Crystal	Space group	Method	E_f [eV atom⁻¹]
La₂Ni₃PdP₄	P4̄m2, No. 115	DFT (r2SCAN)	-1.07
YRuAl	Pnma	DFT (r2SCAN)	-0.59
Na₂CaCoCl₆	R3, No. 146	r2SCAN+U	-1.94
Sr2Rh3PtGe4	P-4m2	DFT (r2SCAN)	-0.75
La₈CoAg₂	C2/m, No. 12	DFT (r2SCAN)	-0.09
C₁₆H₁₇N₃O₂	P1̄, No. 2	r2SCAN+rVV10	-0.18
C₆H₁₂N₂O₈	P2₁/c, No. 14	r2SCAN+rVV10	-0.77
Y₃InGe₂	Pnma, No. 62	DFT (r2SCAN)	-0.74
Li₃Pa₃ZrSe₈	R3̄m, No. 166	DFT (r2SCAN)	-1.53
Co₂Pt₂GeSi	P4mm, No. 99	DFT (r2SCAN)	-0.31
YbPtIn	P6̄2m, No. 189	DFT (r2SCAN)	-1.03
TbCu₄In	F4̄3m, No. 216	DFT (r2SCAN)	-0.32
VMn₂Zn	P4/mmm, No. 123	DFT (r2SCAN)	-0.16
Pd4Cu3In2	C2/m	DFT (r2SCAN)	-0.34
Dy2Al	Pnma	DFT (r2SCAN)	-0.35
C₈H₁₄N₂O₉Sr	C2/c, No. 15	r2SCAN+rVV10	-0.86
ordered LaMg₀.₅Zn₀.₅	P4/mmm, No. 123	DFT (r2SCAN)	-0.19
Ca₂Zn₃Ga₄Al	P4̄m2, No. 115	DFT (r2SCAN)	-0.41
Ti₆NiRh₅	Immm, No. 71	DFT (r2SCAN)	-0.71
CoPt2	I41/amd	DFT (r2SCAN)	-0.13
HfCuGa₂	Cmcm, No. 63	DFT (r2SCAN)	-0.36
NaTl2MgBr5	Cmc21	r2SCAN+rVV10	-1.34
YAgHg₂F₈	I422, No. 97	DFT (r2SCAN)	-2.48
Ca₃Mg₄Si₄	Immm, No. 71	DFT (r2SCAN)	-0.43